DFT results

intermediate in the aqueous cleavage of the Al-O bond of AlCl2(H2O)-OAl(OH)2(H2O) (a cluster model of Al2O3) by H2O2 (keeping its O-O bond), 3 further explicit waters, etchant at 1 mol/L, a path on which the metal first binds the new group; at this point: with the bond whole and a new group other than water on the metal; ωB97M-V/SMD//B3LYP-D4; Al-O WBO (bond to leaving group) 0.38; charge of the central Al in Knizia's intrinsic atomic orbital scheme 1.21 e; charge of the departing O atom in the intrinsic atomic orbital basis -0.89 e